Simulation summary

Crystal & Space group & Case & Theory & Remark & Result \\
\hline
ZnSe & F-43m, cubic & He in an interstitial site at the coherent twin boundary with (111) twin plane, a rotation twin, charge 0 & r2SCAN meta-GGA & not checked against measurements & segregation energy at the lowest-energy site in the fault (negative = bound) -0.140 eV \\
Rh & Fm-3m, cubic & Ta replacing Rh at the peak of the γ-surface path for a 1/6[11-2] displacement on (111) & RPBE on r2SCAN geometries & not checked against measurements & segregation energy at the site closest to the fault plane (negative = bound) 0.010 eV; segregation energy at the lowest-energy site near the fault (negative = bound) -0.134 eV \\
Al3Sc & Pm-3m & Nb on Al's site at the antiphase boundary on (111), with a shift of 1/2[1-10] & r2SCAN (VASP) & not checked against measurements & segregation energy at the site closest to the fault plane (negative = bound) -0.164 eV; segregation energy at the lowest-energy site near the fault (negative = bound) -1.470 eV; change in the fault energy per 1% of sites (of the Al sites, estimated for a dilute random solution) -17.5 mJ/m² \\
Zr & P63/mmc & Zn on Zr's site at the I2 stacking fault on (0001) & PBEsol on r2SCAN geometries & not checked against measurements & segregation energy at the site closest to the fault plane (negative = bound) -0.067 eV; segregation energy at the lowest-energy site near the fault (negative = bound) -0.096 eV \\
SiC & F-43m, cubic & N_Si at the (110) APB, after sliding sideways from the ideal structure, charge +1 & PBEsol on r2SCAN geometries & not checked against measurements; the reference site may not be converged & segregation energy at the site closest to the fault plane (negative = bound) -2.737 eV \\
GaN & P63mc, hexagonal & Fe_Ga at the ESF on the (0001) plane, charge 0 & PBEsol on r2SCAN geometries & not checked against measurements & segregation energy at the site closest to the fault plane (negative = bound) -0.015 eV; segregation energy at the lowest-energy site near the fault (negative = bound) -0.019 eV \\
Cu & Fm-3m & Pt on Cu's site at the intrinsic stacking fault on (111) & r2SCAN meta-GGA & not checked against measurements & segregation energy at the site closest to the fault plane (negative = bound) 0.006 eV; segregation energy at the lowest-energy site near the fault (negative = bound) -0.007 eV \\
one arsenic atom incorporated on the cobalt sublattice of CoSi at 0.1 Å below the Co/Si-terminated (100) face & - & - & BEEF-vdW on rescaled rev-vdW-DF2 geometries & the same calculation in rev-vdW-DF2 missed its lab check on pure metals; metastable, as the impurity lies lower away from the site & segregation energy ΔE_seg referenced to a like site 4.3 Å beneath the surface (negative values favour this site) -4.00 eV \\